First-principles data

Pb2Hf4O11 (lead hafnium oxide) [P-1] | DFT-HSE06 | calculated band gap Eg 2.3 eV
ordered MoTe1.5Se0.5 [R3m] | DFT-HSE06 | calculated band gap Eg 0.6 eV
LiInTe2 (lithium indium telluride) [I-42d] | HSE06+D3 | calculated band gap Eg 2.5 eV [experiment: band gap 1.46 eV (chalcopyrite)]
Ir2Te3Se3 [P21] | r²SCAN+rVV10 | calculated band gap Eg 0.4 eV